DFT results

According to r2SCAN + transition-state theory, interstitial H in non-crystalline In-Hf oxide of metal ratio In:Hf = 5:1 (155-atom model no. 3) (remark: a learned potential made the glass; not checked against measurements) has a D_H/D_D at 100 °C of 2.7, a D_H/D_D at 200 °C of 2.0, a D_H/D_D at 300 °C of 1.8 and a D_H/D_D at 400 °C of 1.7.
At the r2SCAN + transition-state theory level, interstitial H in non-crystalline In-Sn oxide of metal ratio In:Sn = 5:1 (155-atom model no. 5) (remark: a learned potential made the glass; not checked against measurements) shows a D_H/D_D at 100 °C of 1.8, a D_H/D_D at 200 °C of 1.7, a D_H/D_D at 300 °C of 1.6 and a D_H/D_D at 400 °C of 1.6.